{"formula": "zincblende InSb", "case": "H interstitial defect", "xc": "the study of a defect (r²SCAN, against HSE06's band edges)", "defect formation enthalpy at mid-gap E_F under the growth conditions most favourable to the defect [eV]": 1.47}
{"formula": "SnC6P2H18Cl4", "sg": "P21/c", "xc": "HSE", "calculated energy gap [eV]": 4.44}